In2PCl [R3m] by PET-OMAD-S+D3(BJ) (machine-learned potential) → elastic constant C44 9.41 GPa, Poisson's ratio (Hill average) 0.333
ordered In0.75Ga0.25N [R3m] by CHGNet 0.3.0 (machine-learned potential) → elastic constant C44 21.93 GPa, Poisson's ratio (Hill average) 0.383, Vickers hardness (empirical estimate) 4.103 GPa, longitudinal speed of sound in a polycrystal 4.696 km/s, transverse speed of sound in a polycrystal 2.043 km/s, elastic Debye temperature 278.6 K
AuCu3-type ScIn3 [Pm-3m] by DFT-PBEsol → elastic constant C44 27.85 GPa, Poisson's ratio (Hill average) 0.313, longitudinal speed of sound in a polycrystal 3.749 km/s, transverse speed of sound in a polycrystal 1.956 km/s, elastic Debye temperature 231.7 K
ordered Sc0.5Ga0.5N [P4/mmm] by DFT (LDA) → elastic constant C44 156.8 GPa
molybdenum by DFT-r2SCAN → elastic constant C44 105.5 GPa, Poisson's ratio (Hill average) 0.301, longitudinal speed of sound in a polycrystal 6.600 km/s, transverse speed of sound in a polycrystal 3.519 km/s, elastic Debye temperature 467.6 K; vs lab value: C44 = 110 GPa (bcc, single crystal, 298 K), Poisson's ratio = 0.31 (polycrystal, arc-cast), longitudinal speed of sound = 6300 m/s (typical value), transverse speed of sound = 3350 m/s (bcc), Debye temperature = 377 K (b.c.c., 298 K)
Zr2Nb3C2N3 [R3m] by PET-OMat-S (machine-learned potential) → elastic constant C44 165.9 GPa, Poisson's ratio (Hill average) 0.268, longitudinal speed of sound in a polycrystal 7.664 km/s, transverse speed of sound in a polycrystal 4.315 km/s, elastic Debye temperature 629.7 K
magnesium copper sulfide (MgCu4S5) [I-4] by PET-MAD-S 1.6 (machine-learned potential) → elastic constant C44 23.72 GPa, Poisson's ratio (Hill average) 0.405, longitudinal speed of sound in a polycrystal 5.138 km/s, transverse speed of sound in a polycrystal 2.051 km/s, elastic Debye temperature 263.1 K
ordered AlP0.5As0.25Sb0.25 [P-42m] by MACE-MPA-0+D3(BJ) (machine-learned potential) → elastic constant C44 51.45 GPa, Poisson's ratio (Hill average) 0.313, Vickers hardness (empirical estimate) 5.649 GPa, longitudinal speed of sound in a polycrystal 6.387 km/s, transverse speed of sound in a polycrystal 3.333 km/s, elastic Debye temperature 392.7 K